First-principles data

[r2SCAN with half a core hole] non-crystalline In–Ga–Zn oxide with [In]:[Ga]:[Zn] = 1:3:2, hydroxyl's O at interstitial H (charge +1) (remark: such values missed their lab check; a learned potential made the glass; some sites include a lasting rearrangement of the glass): centroid energy E_c of the O K-edge X-ray absorption spectrum (integration window 528–548 eV, 1 eV broadening, measured ZnO peak as energy calibrant, smallest value for 35 sites) = 539.58 eV, O K-edge XANES centroid energy (max. of 35 sites, range 528–548 eV, broadening 1 eV, calibrated to the expt. ZnO peak) = 540.84 eV, dispersion (1 s.d.) of oxygen K-edge X-ray absorption centroids across 35 sites = 0.30 eV, centroid of the O K-edge X-ray absorption spectrum between 528 and 548 eV, broadened by 1 eV, aligned to the experimental peak of ZnO and averaged over the 3 sites where O is coordinated by 2 Ga = 540.40 eV, O K-edge XAS centroid (528–548 eV, 1 eV broadening, calibrated to the measured ZnO peak), averaged over the 5 sites bonded to 1 Ga and 1 Zn = 540.23 eV, O K-edge XAS centroid (528–548 eV, 1 eV broadening, calibrated to the measured ZnO peak), averaged over the 3 sites bonded to 1 Ga and 2 Zn = 540.44 eV
[r2SCAN with a full core hole] non-crystalline In–Ga–Zn oxide with [In]:[Ga]:[Zn] = 5:1:3, random O atom, defect-free (remark: such values missed their lab check; a learned potential made the glass): O K-edge XAS centroid (528–548 eV, 1 eV broadening, calibrated to the measured ZnO peak), averaged over the 5 sites bonded to 2 In and 1 Zn = 538.31 eV, O K-edge XAS centroid (528–548 eV, 1 eV broadening, calibrated to the measured ZnO peak), averaged over the 10 sites bonded to 2 In and 2 Zn = 538.47 eV, O K-edge XAS centroid (528–548 eV, 1 eV broadening, calibrated to the measured ZnO peak), averaged over the 8 sites bonded to 3 In and 1 Zn = 538.32 eV, mean O K-edge centroid energy for O bonded to 1 In, 1 Ga and 2 Zn (3 sites, 528–548 eV window, 1 eV broadening, calibrated against the experimental ZnO peak) = 538.39 eV, O K-edge XAS centroid (528–548 eV, 1 eV broadening, calibrated to the measured ZnO peak), averaged over the 3 sites bonded to 1 In and 3 Zn = 538.49 eV
[LAK with a full core hole on r2SCAN geometries] amorphous In-Zn oxide (In:Zn = 1:3), O atom (of those within 4 Å) whose 1s level changes most at an O vacancy (charge +2) (remark: such values missed their lab check; a learned potential made the glass; some sites include a lasting rearrangement of the glass): O K-edge XAS centroid (528–548 eV, 1 eV broadening, calibrated to the measured ZnO peak), averaged over the 14 sites bonded to 1 In and 3 Zn = 538.46 eV, centroid of the O K-edge X-ray absorption spectrum between 528 and 548 eV, broadened by 1 eV, aligned to the experimental peak of ZnO and averaged over the 8 sites where O is coordinated by 4 Zn = 538.53 eV, ΔE_onset at the O K absorption edge (same atom, with defect minus without), mean over 34 sites = -0.21 eV, shift in the O K-edge onset energy relative to the same atom in the defect-free structure, lowest value among 34 sites = -1.20 eV, edge-onset shift ΔE in the O K-edge absorption spectrum versus the same atom in the defect-free host, highest of 34 sites = 0.44 eV, 1σ scatter of the energy shift of the O K-edge XAS onset over 34 sites = 0.37 eV
[r2SCAN with a full core hole] a-InGaZnO4 (cooling rate 3 K/ps), random O atom, defect-free (remark: such values missed their lab check; a learned potential made the glass): O K-edge XANES centroid energy (max. of 64 sites, range 528–548 eV, broadening 1 eV, calibrated to the expt. ZnO peak) = 539.15 eV, dispersion (1 s.d.) of oxygen K-edge X-ray absorption centroids across 64 sites = 0.27 eV, O K-edge XAS centroid (528–548 eV, 1 eV broadening, calibrated to the measured ZnO peak), averaged over the 8 sites bonded to 2 Ga and 1 Zn = 538.78 eV, O K-edge XAS centroid (528–548 eV, 1 eV broadening, calibrated to the measured ZnO peak), averaged over the 3 sites bonded to 1 Ga and 3 Zn = 538.44 eV, O K-edge XAS centroid (528–548 eV, 1 eV broadening, calibrated to the measured ZnO peak), averaged over the 5 sites bonded to 2 In and 1 Ga = 538.46 eV